First-principles data

## NbFe4Pt5 [No. 123], (110) face, 7.7 Å film
HSE06 results
net moment: 1.40 μB per atom

## Sc2MnRh3 [No. 164]
AM05 results
net moment: 0.75 μB per atom

## HfMoO4 [No. 65], (100) face, 10.0 Å film
r2SCAN results
net moment: 0.33 μB per atom

## MnAl [No. 123]
rVV10 results
net moment: 1.09 μB per atom

## VTaO4 [P21/c]
r2SCAN+D3(BJ) results
net moment: 0.33 μB per atom

## PdNi, (11-20) film, about 8 Å thick, with Pt for the outermost Pd
PBEsol results
net moment: 0.58 μB per atom

## CoNi3Pt4 [No. 1]
r2SCAN results
net moment: 0.76 μB per atom

## TiCrMnAl [No. 216], (110) face, 4.2 Å film
PBEsol results
net moment: 1.16 μB per atom

## GdCd3 [P63/mmc], (10-10) surface, 11.4 Å film
r2SCAN results
net moment: 1.94 μB per atom

## Co6Pt2Ni [No. 12]
PBEsol results
net moment: 1.28 μB per atom

## Fe8Pt6CoPd [P-1]
r2SCAN+rVV10 results
net moment: 1.87 μB per atom

## CoSeBr [Pmmn], sheet, 2 layers
r2SCAN+rVV10 results
net moment: 0.03 μB per atom

## Ni5Sn [Cmmm], (100) surface, 5.5 Å film
BEEF-vdW results
net moment: 0.24 μB per atom

## NiCu [Pnma], (100) surface, 10.5 Å film
HSE06 results
remark: doubtful
net moment: 0.42 μB per atom

## Hf2Mn3Ga [P63/mmc], (10-10) surface, 8.5 Å film
HSE06 results
net moment: 1.69 μB per atom

## trirutile WV2O6, (100) face, 9.3 Å film
PBEsol results
net moment: 0.33 μB per atom